Simulation summary

With scalar-relativistic ωB97M-V, we obtain for an isolated neutral Ti–Sr atom pair (energies in the center-of-mass system, collision at zero impact parameter, lowest state found) (remark: not checked against measurements) a distance of closest approach r$_0$ at E = 1 eV of 2.550 Å, a distance of closest approach r$_0$ at E = 3 eV of 2.023 Å, a distance of closest approach r$_0$ at E = 10 eV of 1.655 Å, a distance of closest approach r$_0$ at E = 30 eV of 1.364 Å, a distance of closest approach r$_0$ at E = 100 eV of 1.064 Å and a distance of closest approach r$_0$ at E = 300 eV of 0.814 Å.
With scalar-relativistic ωB97M-V, we obtain for an isolated pair of neutral Co and Y atoms (lowest electronic state found, head-on collision, by centre-of-mass energy) (remark: not checked against measurements) a distance of closest approach r$_0$ at E = 1000 eV of 0.591 Å and a distance of closest approach r$_0$ at E = 3000 eV of 0.4111 Å.